First-principles data

| Formula | Symmetry | Method | Result | experimental value |
|---|---|---|---|---|
| TiH | Fm-3m | r2SCAN | mass per unit volume 4.46 g/cc; energy relative to competing phases 57 meV/atom; atomization energy per atom 3.87 eV per atom; density of states at the Fermi level 0.78 per eV per atom | - |
| rubidium aluminate (RbAlO2) | P212121 | PBE | mass per unit volume 3.74 g/cc; energy relative to competing phases -147 meV/atom; atomization energy per atom 5.12 eV per atom | - |
| lithium manganese orthosilicate (Li2MnSiO4) | Pc | r²SCAN+U | mass per unit volume 3.14 g/cc; energy relative to competing phases 7 meV/atom | - |
| disodium acetylide (NaC) | I41/acd | PBE | mass per unit volume 1.60 g/cc; atomization energy per atom 4.25 eV per atom | density = 1.575 g/cm³ (288 K) |